cubic Pd(111) on top of cubic HoRh(100), coincidence cell 4 by r²SCAN+rVV10 => ideal work of separation 4.45 J/m², shortest film–substrate distance 2.57 Å, interfacial contact potential 1.68 eV
cubic ZnSe(100) on top of orthorhombic BaZnF4(010) by r²SCAN+rVV10 with HSE06 band edges => valence-band offset (ZnSe minus BaZnF4) 4.21 eV, conduction-band offset (ZnSe minus BaZnF4) -0.615 eV